DFT results

## gas-phase reaction HfCl3(NMe2) → HfCl3 + NMe2
a collision-limit estimate on ωB97M-V//PBE0-D3(BJ) results
remark: not checked against measurements
log₁₀ of the upper-bound high-pressure-limit rate coefficient in s⁻¹ at 200 °C: -25.0
log₁₀ of the upper-bound high-pressure-limit rate coefficient in s⁻¹ at 300 °C: -17.3
log₁₀ of the upper-bound high-pressure-limit rate coefficient in s⁻¹ at 400 °C: -12.0

## gas-phase reaction W(CF3)Cl5 → WCl5 + CF3
a collision-limit estimate on PBE0-D3(BJ) results
remark: not checked against measurements; spin-orbit coupling is treated only roughly; at the collision or kT/h limit
log₁₀ of the upper-bound high-pressure-limit rate coefficient in s⁻¹ at 400 °C: 13.1

## gas-phase reaction BCl2(OMe) → BCl(OMe) + Cl
a collision-limit estimate on ωB97M-V//PBE0-D3(BJ) results
remark: not checked against measurements
log₁₀ of the upper-bound high-pressure-limit rate coefficient in s⁻¹ at 200 °C: -39.2
log₁₀ of the upper-bound high-pressure-limit rate coefficient in s⁻¹ at 300 °C: -29.4
log₁₀ of the upper-bound high-pressure-limit rate coefficient in s⁻¹ at 400 °C: -22.5

## gas-phase reaction Mo(OH)4 → Mo(OH)3 + OH
a collision-limit estimate on CCSD(T)//PBE0-D3(BJ) results
remark: not checked against measurements
log₁₀ of the upper-bound high-pressure-limit rate coefficient in s⁻¹ at 200 °C: -20.6
log₁₀ of the upper-bound high-pressure-limit rate coefficient in s⁻¹ at 300 °C: -14.0
log₁₀ of the upper-bound high-pressure-limit rate coefficient in s⁻¹ at 400 °C: -9.3

## the gas-phase reaction HfF2Cl2 → HfF2Cl + Cl
a collision-limit estimate on CCSD(T)//PBE0-D3(BJ) results
remark: not checked against measurements
log₁₀ of the upper-bound high-pressure-limit rate coefficient in s⁻¹ at 200 °C: -38.9
log₁₀ of the upper-bound high-pressure-limit rate coefficient in s⁻¹ at 300 °C: -29.2
log₁₀ of the upper-bound high-pressure-limit rate coefficient in s⁻¹ at 400 °C: -22.4

## gas-phase reaction HfCp2F2 → HfCp2F + F
a collision-limit estimate on ωB97M-V//PBE0-D3(BJ) results
remark: not checked against measurements
log₁₀ of the upper-bound high-pressure-limit rate coefficient in s⁻¹ at 200 °C: -49.4
log₁₀ of the upper-bound high-pressure-limit rate coefficient in s⁻¹ at 300 °C: -37.8
log₁₀ of the upper-bound high-pressure-limit rate coefficient in s⁻¹ at 400 °C: -29.6

## gas-phase reaction Ru(thd)2(CO)2 → Ru(thd)(CO)2 + thd, thd: 2,2,6,6-tetramethyl-3,5-heptanedionato
a collision-limit estimate on PBE0-D3(BJ) results
remark: not checked against measurements
log₁₀ of the upper-bound high-pressure-limit rate coefficient in s⁻¹ at 200 °C: -12.0
log₁₀ of the upper-bound high-pressure-limit rate coefficient in s⁻¹ at 300 °C: -5.9
log₁₀ of the upper-bound high-pressure-limit rate coefficient in s⁻¹ at 400 °C: -1.7

## gas-phase reaction YH3 → YH2 + H
a collision-limit estimate on r2SCAN-D4//PBE0-D3(BJ) results
remark: not checked against measurements
log₁₀ of the upper-bound high-pressure-limit rate coefficient in s⁻¹ at 200 °C: -15.6
log₁₀ of the upper-bound high-pressure-limit rate coefficient in s⁻¹ at 300 °C: -10.1
log₁₀ of the upper-bound high-pressure-limit rate coefficient in s⁻¹ at 400 °C: -6.2

## gas-phase reaction BCl2(OH) → BCl(OH) + Cl
a collision-limit estimate on r2SCAN-D4//PBE0-D3(BJ) results
remark: not checked against measurements
log₁₀ of the upper-bound high-pressure-limit rate coefficient in s⁻¹ at 200 °C: -36.9
log₁₀ of the upper-bound high-pressure-limit rate coefficient in s⁻¹ at 300 °C: -27.5
log₁₀ of the upper-bound high-pressure-limit rate coefficient in s⁻¹ at 400 °C: -20.9

## gas-phase reaction SiMe3(NHtBu) → SiMe3 + NHtBu
a collision-limit estimate on CCSD(T)//PBE0-D3(BJ) results
remark: not checked against measurements
log₁₀ of the upper-bound high-pressure-limit rate coefficient in s⁻¹ at 200 °C: -27.1
log₁₀ of the upper-bound high-pressure-limit rate coefficient in s⁻¹ at 300 °C: -18.9
log₁₀ of the upper-bound high-pressure-limit rate coefficient in s⁻¹ at 400 °C: -13.1

## gas-phase reaction Zn(vinyl)2 → Zn(vinyl) + vinyl
a collision-limit estimate on PBE0-D3(BJ) results
remark: not checked against measurements
log₁₀ of the upper-bound high-pressure-limit rate coefficient in s⁻¹ at 200 °C: -17.3
log₁₀ of the upper-bound high-pressure-limit rate coefficient in s⁻¹ at 300 °C: -11.0
log₁₀ of the upper-bound high-pressure-limit rate coefficient in s⁻¹ at 400 °C: -6.5

## gas-phase reaction Pd(dmae)2 → Pd(dmae) + dmae, dmae: 2-dimethylaminoethoxo
a collision-limit estimate on PBE0-D3(BJ) results
remark: not checked against measurements
log₁₀ of the upper-bound high-pressure-limit rate coefficient in s⁻¹ at 200 °C: -18.7
log₁₀ of the upper-bound high-pressure-limit rate coefficient in s⁻¹ at 300 °C: -11.4
log₁₀ of the upper-bound high-pressure-limit rate coefficient in s⁻¹ at 400 °C: -6.4

## the gas-phase reaction NbF4(OtBu) → NbF4 + OtBu
a collision-limit estimate on ωB97M-V//PBE0-D3(BJ) results
remark: not checked against measurements
log₁₀ of the upper-bound high-pressure-limit rate coefficient in s⁻¹ at 200 °C: -23.6
log₁₀ of the upper-bound high-pressure-limit rate coefficient in s⁻¹ at 300 °C: -16.1
log₁₀ of the upper-bound high-pressure-limit rate coefficient in s⁻¹ at 400 °C: -10.8

## gas-phase reaction TaCl4(Me-amd) → TaCl4 + Me-amd, Me-amd: N,N'-dimethylacetamidinato
a collision-limit estimate on ωB97M-V//PBE0-D3(BJ) results
remark: not checked against measurements; unsure, as CCSD(T) disagrees
log₁₀ of the upper-bound high-pressure-limit rate coefficient in s⁻¹ at 200 °C: -21.8
log₁₀ of the upper-bound high-pressure-limit rate coefficient in s⁻¹ at 300 °C: -14.5
log₁₀ of the upper-bound high-pressure-limit rate coefficient in s⁻¹ at 400 °C: -9.4

## gas-phase reaction SnCl3(OH) → SnCl3 + OH
a collision-limit estimate on ωB97M-V//PBE0-D3(BJ) results
remark: not checked against measurements
log₁₀ of the upper-bound high-pressure-limit rate coefficient in s⁻¹ at 200 °C: -21.8
log₁₀ of the upper-bound high-pressure-limit rate coefficient in s⁻¹ at 300 °C: -15.0
log₁₀ of the upper-bound high-pressure-limit rate coefficient in s⁻¹ at 400 °C: -10.2

## gas-phase reaction BBr3(NH2Me) → BBr3 + MeNH2
a collision-limit estimate on r2SCAN-D4//PBE0-D3(BJ) results
remark: not checked against measurements
log₁₀ of the upper-bound high-pressure-limit rate coefficient in s⁻¹ at 200 °C: 4.0
log₁₀ of the upper-bound high-pressure-limit rate coefficient in s⁻¹ at 300 °C: 6.6
log₁₀ of the upper-bound high-pressure-limit rate coefficient in s⁻¹ at 400 °C: 8.3